DFT results

Zr4WZn3 in P4/mmm, Ag substituting for Zn (next to 1 W, 5 Zn and 8 Zr), 1 in 12 / r2SCAN+rVV10 / ΔE_sub: 0.7 eV
Ni4W(101) surface in I4/m, 11.9 Å thick film / hybrid DFT (HSE06) / vacuum work function: 4.7 eV